Computed values

Q: What does WC give for an alpha-Ta(110) slab (film thickness 9.3 Å)?
A: The DOS within ~0.2 eV of E$_F$ is 1.275 states/eV per atom.

Q: What does SCAN give for a (11-20) film of AlB2 (about 8 Å thick)?
A: The DOS within ~0.2 eV of E$_F$ is 0.167 states/eV per atom.

Q: What does r2SCAN meta-GGA give for a CoPtGeSi(010) slab (space group Pmc2$_1$) (film thickness 12.1 Å)?
A: The DOS within ~0.2 eV of E$_F$ is 0.321 states/eV per atom.

Task: estimate the DFT (PBE) result for TaNbC (space group P3m1).
Answer: DOS within ~0.2 eV of E$_F$ 0.289 states/eV per atom, isotropic shear modulus μ (Hill approximation) 127.6 GPa, Young's modulus (Voigt–Reuss–Hill average) 325.4 GPa, elastic stiffness coefficient c$_{11}$ 443.1 GPa, elastic stiffness coefficient c$_{12}$ 149.3 GPa and elastic stiffness coefficient c$_{13}$ 129.5 GPa

Task: estimate the r2SCAN meta-GGA result for B2 HfCo (remark: not the ground state; doubtful).
Answer: DOS within ~0.2 eV of E$_F$ 0.403 states/eV per atom, spin polarisation near the Fermi level 62.08 % and maximum local spin moment 1.351 Bohr magnetons

Task: estimate the r2SCAN meta-GGA result for Zn$_2$C (space group P4$_2$/mnm).
Answer: DOS within ~0.2 eV of E$_F$ 0.082 states/eV per atom

Q: What does r²SCAN+D3(BJ) give for α-SnO (space group P4/nmm)?
A: The DOS within ~0.2 eV of E$_F$ is 0.028 states/eV per atom.

Task: estimate the DFT-LDA result for a sheet of α-AgF2 (space group Pbca) (1 layer).
Answer: DOS within ~0.2 eV of E$_F$ 0.851 states/eV per atom

Q: What does DFT (PBEsol) give for a thin (001)-oriented layer of NiP$_2$ (around 14 angstroms thick, outermost phosphorus swapped out for arsenic)?
A: The DOS within ~0.2 eV of E$_F$ is 0.214 states/eV per atom.

Q: What does DFT (PBEsol) give for a (111) film of Ni (about 14 Å thick, with Fe for the outermost Ni)?
A: The DOS within ~0.2 eV of E$_F$ is 1.396 states/eV per atom, the spin polarisation near the Fermi level is -64.74 % and the maximum local spin moment is 2.304 Bohr magnetons.

Task: estimate the PBE+D3(BJ) result for a freestanding sheet of InGaSe$_3$ (space group R3m) (3-layer).
Answer: DOS within ~0.2 eV of E$_F$ 0.081 states/eV per atom

Task: estimate the DFT (PBEsol) result for the (001) surface of CrB-type CaSi (space group Cmcm) (7.7 Å film).
Answer: DOS within ~0.2 eV of E$_F$ 0.478 states/eV per atom